When nitrogen substituting for oxygen in amorphous InGaZnO4 with a low density of 5.53 g/cm³ (fourfold-coordinated O site, originally 1.82 Å from Zn, 1.90 Å from Ga, 2.21 and 2.49 Å from two In) is calculated with HSE06 (relaxed in HSE06) (remark: a learned potential made the glass; not checked against measurements, and a related check on crystals missed; one site in one model), the ΔE_rxn of O vacancy filling (½N2 reference, charge 0 → -1, EF = EC, negative when favored) is -0.36 eV and the ΔE_rxn of O vacancy filling (½N2 reference, charge +2 → -1, EF = EC, negative when favored) is -0.83 eV.